Calculated properties

Ag_Al in wurtzite AlN (charge 0, spin 1, about C1 symmetry, nucleus: Al with 4 N at 1.88 to 1.90 Å, 4.59 Å from the atom with the most spin) was studied in HSE06, where its aluminum-27 nuclear quadrupole coupling eQV_zz/h equals 3.18 MHz, its EFG asymmetry (V_xx − V_yy)/V_zz equals 0.23, its spin-up minus spin-down electron count in the atom's Voronoi cell equals 0.000 electrons, its net s-electron spin within the atom's projector augmented-wave sphere equals -0.002 electrons, its l = 1 component of the spin population in the atom's PAW sphere equals -0.002 electrons and its atomic d spin population ρ_d (PAW sphere) equals 0.002 electrons. Within r2SCAN on HSE06 geometries, Be_Al in α-Al2O3 in R-3c, no. 167 (charge 0, spin 1/2, about C1 symmetry, nucleus: Al with 6 O at 1.85 to 1.97 Å, 3.35 Å from the atom with the most spin) is found to have an aluminum-27 nuclear quadrupole coupling eQV_zz/h of 1.68 MHz and a spin-up minus spin-down electron count in the atom's Voronoi cell of -0.001 electrons.